Simulation summary

With r2SCAN+rVV10, we obtain for an Ir atom (in C6H8Ir; bonded to 4 C, and to O of the surface) of the adsorbed product of the step O-H* + Ir(MeCp)(chd) → O-Ir(chd)* + MeCpH (chd = 1,3-cyclohexadiene) on (101) face of alpha-cristobalite SiO<sub>2</sub> carrying 4.9 hydroxyls per square nanometre as single silanols (at a coverage of 0.61/nm²) (remark: the product may have lower forms) a shortest bond length Ir-C of 2.07 Å, a longest bond length Ir-C of 2.11 Å, a bond length Ir-O (to the surface) of 1.92 Å and a height above the adsorbate-free surface's top heavy atom of 1.3 Å.